DFT results

six-layer hexagonal BaRuO3, Cu_Ru (site 2 of 2), sublattice concentration 1/6 | r2SCAN (remark: doubtful: the cells may be in different spin or electronic states, so their differences needn't come from the stated change) | density of states within about 0.4 eV of the Fermi energy: 0.336 states/eV per atom